europium(III) fluoride (EuF3) [P-3m1] by r2SCAN => c-axis hole effective mass 2.9 m_e
Y(OH)2Cl [P21/m] by r2SCAN+rVV10 => effective hole mass along a direction 5° from the a axis 0.78 m_e, hole effective mass along the b axis 3.5 m_e, hole effective mass at 5° from the normal to the ab plane 4.0 m_e
MgBeSn2P4 [I-4] by r2SCAN => ab-plane hole mass 0.46 m_e, c-axis hole effective mass 0.56 m_e
C9H9NO3 [P-1] by r2SCAN+rVV10 => hole effective mass along a direction 10° from [011] 2.6 m_e, hole effective mass at 10 degrees from the direction perpendicular to the bc plane 6.2 m_e, hole effective mass along a direction 7° from [01−1] 22 m_e